First-principles data

Sr2CaIrO6 in Fm-3m, 193Ir Mössbauer spectrum; DFT-r2SCAN; Ir quadrupole splitting -0.04 mm/s; principal component of the electric field gradient at the iridium site -0.26 ×10²¹ V/m²; electric field gradient asymmetry η at the iridium nucleus 0.00
rhombohedral Ca₃Pt₈Au in R3m, Mössbauer signal from 197Au nuclei; DFT-r2SCAN; Au quadrupole splitting -0.12 mm/s; principal component of the electric field gradient at the gold site -1.18 ×10²¹ V/m²; electric field gradient asymmetry η at the gold nucleus 0.00
SrAuSb in P-6m2, 197Au Mössbauer spectrum; r2SCAN+rVV10; Au quadrupole splitting 4.09 mm/s; principal component of the electric field gradient at the gold site 38.6 ×10²¹ V/m²; electric field gradient asymmetry η at the gold nucleus 0.00
triclinic C₅H₆AuCl₂N₁₁ in P1̄, Mössbauer signal from 197Au nuclei; r2SCAN+rVV10; Au quadrupole splitting 3.08 mm/s; principal component of the electric field gradient at the gold site 25.2 ×10²¹ V/m²; electric field gradient asymmetry η at the gold nucleus 0.99